Calculated properties

Formula, Space group, System, Method, Small-strain shear modulus [GPa]
Ni, Fm3̄m, "shear plane (111), shear direction [11̄0], remaining stresses zero", PBEsol, 84
Ag, Fm3̄m, "shear plane (111), shear direction [1̄1̄2], remaining stresses zero", r²SCAN, 18.3